Calculated properties

## Ge(110) surface with each topmost Ge atom bonded to one H atom, etch step (*Ge)(*GeH)GeF2 + HF(g) + H2O(g) → (*GeH)GeF3 + *GeH + H2O(g) (HF breaking the Ge-Ge back bond, with H2O as the proton's relay; once the site has reacted with 1 HF), simulation cell of 1.36 nm²
HSE06-D3(BJ)//r2SCAN+rVV10 results
remark: its k-points omit Γ, so the gap may be too wide
calculated E_gap (thin slab, incl. surface states, before reaction): 2.41 eV
position of the slab's highest filled level prior to reaction, with the vacuum level set to zero: -5.42 eV
LUMO level of the slab before the etch step (E_vac = 0): -3.01 eV

## Si(100)-(2×1), with one H on each dimer atom, etch step (*Si)2(*SiH)Si• + IF5(g) → (*Si)2(*SiH)SiF + IF4(g) (the dangling bond taking F from IF5), 1.18 nm² cell
HSE06-D3(BJ)//r2SCAN+rVV10 results
remark: its k-points omit Γ, so the gap may be too wide
calculated E_gap (thin slab, incl. surface states, before reaction): 1.47 eV
position of the slab's highest filled level prior to reaction, with the vacuum level set to zero: -5.29 eV
LUMO level of the slab before the etch step (E_vac = 0): -3.82 eV
calculated HOMO–LUMO gap of the thin slab at the transition state, including surface states: 1.06 eV

## bare GaAs(110), etch step ClF3(g) → ClF (on 1 As) + 2 F (each on 1 Ga) (ClF3 breaking its Cl-F bond), 1.35 nm² cell
HSE06-D3(BJ)//r2SCAN+rVV10 results
remark: a lower product lies off this path; its k-points omit Γ, so the gap may be too wide
calculated HOMO–LUMO gap of the thin slab with the reaction products adsorbed, including surface states: 0.80 eV

## a-SiO2 at a surface coverage of 4.1 OH/nm², reaction (O)2GaMe* + H2O → (O)2Ga(OH)* + CH4 (co-reactant's ligand exchange; following O-H* + GaMe3 → O-GaMe2* + CH4 and then O-H* + O-GaMe2* → (O)2GaMe* + CH4; the grafted Ga is bonded to two O of the surface), in-plane supercell area of 1.45 nm²
r2SCAN+rVV10 results
remark: one patch of a glass that a learned potential made
calculated energy gap of the unreacted thin slab including surface states: 5.95 eV
calculated HOMO–LUMO gap of the thin slab at the TS (including surface states): 5.96 eV
calculated post-reaction bandgap of the thin slab with surface states included and any volatile product desorbed: 5.86 eV

## fluorinated bixbyite In2O3(111) slab with a bridging F surface density of 3.4 nm⁻², etch step *InF2 + *O + HF(g) + H2O(g) → *InF2-F + *O-H + H2O(g) (HF splitting its H-F bond over InF2 and O, with H2O as the proton's relay), simulation cell of 1.78 nm²
HSE06-D3(BJ)//r2SCAN+rVV10 results
calculated E_gap (thin slab, incl. surface states, before reaction): 2.70 eV
position of the slab's highest filled level prior to reaction, with the vacuum level set to zero: -7.98 eV
LUMO level of the slab before the etch step (E_vac = 0): -5.27 eV
calculated Eg (thin slab with surface states, after the step, any gaseous product desorbed): 2.72 eV
highest occupied eigenvalue of the reacted slab, referenced to the vacuum level, with no gas-phase products present: -8.17 eV
E_LUMO of the reacted slab (E_vac = 0, any gas product removed): -5.45 eV

## β-Si3N4(10-10) with NH2 and NH coverages of 4.5 and 4.5 nm⁻², etch step (*N)2SiF2 + HF(g) + HF(g) → (*N)SiF3 + *NH + HF(g) (HF breaking the Si-N back bond, with a second HF as the proton's relay; once the site has reacted with 1 HF), simulation cell of 1.32 nm²
HSE06-D3(BJ)//r2SCAN+rVV10 results
calculated E_gap (thin slab, incl. surface states, before reaction): 4.73 eV
position of the slab's highest filled level prior to reaction, with the vacuum level set to zero: -5.59 eV
LUMO level of the slab before the etch step (E_vac = 0): -0.86 eV
calculated HOMO–LUMO gap of the thin slab at the transition state, including surface states: 4.98 eV
calculated Eg (thin slab with surface states, after the step, any gaseous product desorbed): 4.73 eV
highest occupied eigenvalue of the reacted slab, referenced to the vacuum level, with no gas-phase products present: -5.74 eV

## (001) surface of monoclinic HfO2, hydroxylated with 7.6 bridging OH per nm², reaction O-H* + O-ZnEt* → (O)2Zn* + C2H6 (later ligand exchange; following O-H* + ZnEt2 → O-ZnEt* + C2H6; the grafted Zn is bonded to two O and one OH of the surface), in-plane supercell area of 1.06 nm²
HSE06-D3(BJ)//r2SCAN+rVV10 results
calculated energy gap of the unreacted thin slab including surface states: 4.49 eV
ε_HOMO of the starting slab relative to the vacuum level: -6.50 eV
vacuum-aligned lowest empty level of the slab before the surface reaction: -2.00 eV
calculated HOMO–LUMO gap of the thin slab at the TS (including surface states): 4.85 eV
calculated post-reaction bandgap of the thin slab with surface states included and any volatile product desorbed: 4.66 eV
E_HOMO (slab, vs. vacuum, after reaction, any gas product removed): -7.34 eV

## (2×1)-reconstructed Si0.5Ge0.5(100) surface with each dimer atom terminated by one hydrogen atom, etch step (*Ge)(*Si)GeH2 + H(g) → (*Si)GeH3 + *Ge• (H• breaking the Ge-Ge back bond; once the site has reacted with 1 H2), at a site with one Ge that starts bonded to H at 1.53, H at 1.54, Si at 2.39 and Ge at 2.43 Å, whose 2.43 Å bond breaks, 1.22 nm² cell
HSE06-D3(BJ)//r2SCAN+rVV10 results
remark: its k-points omit Γ, so the gap may be too wide; one random arrangement of the alloy
calculated E_gap (thin slab, incl. surface states, before reaction): 2.15 eV
position of the slab's highest filled level prior to reaction, with the vacuum level set to zero: -5.27 eV
LUMO level of the slab before the etch step (E_vac = 0): -3.12 eV
calculated HOMO–LUMO gap of the thin slab with the reaction products adsorbed, including surface states: 1.03 eV

## alpha-Al2O3(0001) bearing 5.1 terminal F/nm² and 5.1 bridging F/nm² after fluorination, etch step *AlF2 + *O + HF(g) + HF(g) → *AlF2-F + *O-H + HF(g) (HF splitting its H-F bond over AlF2 and O, with a second HF as the proton's relay), simulation cell of 1.37 nm²
HSE06-D3(BJ)//r2SCAN+rVV10 results
calculated E_gap (thin slab, incl. surface states, before reaction): 7.61 eV
position of the slab's highest filled level prior to reaction, with the vacuum level set to zero: -11.19 eV
LUMO level of the slab before the etch step (E_vac = 0): -3.59 eV

## bare (110)-oriented GaSb substrate, etch step *GaBr + HBr(g) → *GaBr-Br + H (on 1 Sb), where Br is shared with Ga (HBr splitting its H-Br bond; once the site has reacted with 1 HBr), simulation cell of 1.58 nm²
r2SCAN+rVV10 results
remark: its k-points omit Γ, so the gap may be too wide
calculated E_gap (thin slab, incl. surface states, before reaction): 1.31 eV
calculated HOMO–LUMO gap of the thin slab with the reaction products adsorbed, including surface states: 1.19 eV

## hydroxylated monoclinic ZrO2(001), with 7.5 bridging OH per nm², reaction O-Ti(NMe2)3* + H2O → O-Ti(NMe2)2(OH)* + HNMe2 (co-reactant's ligand exchange; following O-H* + Ti(NMe2)4 → O-Ti(NMe2)3* + HNMe2; the grafted Ti is bonded to two O and one OH of the surface), 1.07 nm² cell
HSE06-D3(BJ)//r2SCAN+rVV10 results
calculated energy gap of the unreacted thin slab including surface states: 3.64 eV
ε_HOMO of the starting slab relative to the vacuum level: -5.44 eV
vacuum-aligned lowest empty level of the slab before the surface reaction: -1.80 eV
calculated HOMO–LUMO gap of the thin slab at the TS (including surface states): 3.54 eV
calculated post-reaction bandgap of the thin slab with surface states included and any volatile product desorbed: 3.79 eV
E_HOMO (slab, vs. vacuum, after reaction, any gas product removed): -5.91 eV

## Al-adatom (2 × 2) structure of the clean AlN(0001) surface, reaction Si2H6(g) → SiH3* + SiH3* (dissociative adsorption; SiH3 goes to the Al adatom and SiH3 to the Al rest atom) at an adatom and the nearest rest atom (bare Al and bare Al), in-plane supercell area of 1.00 nm²
HSE06-D3(BJ)//r2SCAN+rVV10 results
remark: its k-points omit Γ, so the gap may be too wide
calculated energy gap of the unreacted thin slab including surface states: 1.88 eV
ε_HOMO of the starting slab relative to the vacuum level: -4.66 eV
vacuum-aligned lowest empty level of the slab before the surface reaction: -2.78 eV